Computed values

According to PBEsol on HSE06 geometries, Auᵢ in Si (silicon) (charge 0, spin 1/2, about Td symmetry, nucleus: Au with 10 Si at 2.49 to 2.79 Å, part of the defect and with the most spin) (remark: this charge is never the stable one; probably depends on the cell's size) has a Voronoi atomic spin population ρ of 0.102 electrons.
At the PBEsol on HSE06 geometries level, the Al_Si–Hᵢ center in 4H-silicon carbide (4H polytype, charge -1, spin 1/2, on the quasi-cubic site of Si, about Cs symmetry, nucleus: Si with 4 C at 1.89 to 1.91 Å and 1 H at 2.02 Å, 2.02 Å from the atom with the most spin) (remark: this charge is never the stable one) shows a Voronoi atomic spin population ρ of 0.019 electrons.
According to r²SCAN on HSE06 geometries, Ni_Hf in monoclinic hafnium dioxide (charge +2, spin 1, about C1 symmetry, nucleus: Hf with 7 O at 2.02 to 2.33 Å, 2.33 Å from the atom with the most spin) (remark: a lower, rearranged state exists) has a Voronoi atomic spin population ρ of -0.020 electrons.